Simulation summary

Ga3Zr8Si5Te8 (space group No. 115)
functional: DFT-r2SCAN
E_form: -0.84 eV/atom

Zr2Re3Os(2-1-13) surface (space group No. 148)
functional: DFT-r2SCAN
surface energy γ: 2.97 J/m2

m-GaTe
functional: r2SCAN+rVV10
D_calc: 5.38 g/cm^3
decomposition energy ΔE_d (compound minus competing phases): -87 meV/atom
cohesive energy: 3.18 eV/atom
experimental value: density 5.44 g/cm³ (monoclinic)

NiRuSb6 (space group Pn-3)
functional: DFT-r2SCAN
E_form: -0.22 eV/atom

LaPtIn (space group No. 189)
functional: DFT-r2SCAN
average volume per atom: 24.0 Å³/atom

Na2O2 (space group No. 64)
functional: DFT-PBEsol
net magnetization: 0.00 Bohr magnetons per atom

Mn(SO4)(SeO3) (space group No. 147)
functional: DFT-HSE06
calculated E_g: 2.58 eV

Ag2Ir3Te9(001) surface (space group No. 63)
functional: RPBE
ΔE_ads(CO) at the RPBE level: -0.06 eV
ΔE_ads(COOH) at the RPBE level: -0.05 eV
E_ads(CO) − E_ads(COOH) (RPBE): -0.02 eV

IrIn31Sb32 (space group No. 8)
functional: r2SCAN+rVV10
average volume per atom: 34.2 Å³/atom

La12AuNb3O28 (space group No. 6)
functional: DFT-HSE06
net magnetization: 0.00 Bohr magnetons per atom

rock-salt YbO
functional: DFT-r2SCAN
E_form: -3.18 eV/atom

MnC2H3PO6·2H2O (space group P21/c), (011) surface
functional: r2SCAN+U+rVV10
surface energy γ: 0.48 J/m2

KGaAs4 (space group No. 62)
functional: DFT-r2SCAN
D_calc: 4.38 g/cm^3
decomposition energy ΔE_d (compound minus competing phases): 8 meV/atom
cohesive energy: 2.94 eV/atom

LaI2Cl (space group No. 87)
functional: DFT-r2SCAN
average volume per atom: 39.0 Å³/atom

Ti4Al3Si (space group No. 123)
functional: DFT-r2SCAN
E_form: -0.48 eV/atom

ordered BiCd0.5Zn0.5O2Br0.5Cl0.5(100) surface (space group No. 6)
functional: r2SCAN+rVV10
surface energy γ: 0.43 J/m2